Simulation summary

Compound  Space group  Case  Method  Result
CuTi2Te4  C2/m, No. 12  -  WC  DOS within ~0.2 eV of EF 0.781 states/eV per atom
Hf4MoWPb2  P4/mmm, No. 123  (100) biaxial strain, ε = +2%  PBEsol  DOS within ~0.2 eV of EF 0.533 states/eV per atom; ⟨σ∥⟩ (tension positive) 2.570 GPa